{"compound": "C_Si at the Σ3 (111)[1-10] STGB in fluorite-structured NiSi2", "system": "one segregated atom for every 0.88 nm² of boundary", "method": "RPBE", "remark": "not checked against measurements", "impurity segregation energy at the most favourable site with respect to a substitutional lattice site in bulk NiSi2 (negative = exothermic) [eV]": -0.18}